First-principles data

| formula | symmetry | case | functional | remark | result | expt. |
|---|---|---|---|---|---|---|
| monoclinic GaInO3 | C2/m | (100) facet, slab thickness = 19.1 Å | HSE06@PBE | doubtful: differences from other cells or methods may come from unequal k-meshes, smearings or other settings | calculated electronic band gap 3.34 eV | bulk GaInO3 (β-Ga2O3 type, C2/m): band gap 3.3 eV (approximate) |
| Si2GeSn | P-4m2 | P at the Ge position, substitution level 1/8 | DFT-PBEsol | - | substitution energy 0.52 eV | - |
| GaTe | R3m | two-dimensional crystal, 1 layer thick | HSE06@PBE | - | ionisation energy 5.64 eV | GaTe (C2/m): ionisation energy 4.95 eV |
| NbInSi2 | R3m | (11-20) facet, slab thickness = 5.2 Å | PET-MAD-S 1.6 (machine-learned potential) | - | E_surf 1.01 J/m² | - |